TaMoC₂ in P-6 | GGA-PBEsol | resistivity ρ at 300 K 76.6 micro-ohm cm